crystal; case; functional; remark; segregation energy from a substitutional site in bulk Cu (negative if bound) [eV]
In segregated at the Σ3 (112)[1-10] symmetric tilt grain boundary in fcc Cu; substituting for Cu 1.1 Å from the boundary plane, one solute atom per 0.63 nm²; r2SCAN; this method missed its lab check; -0.04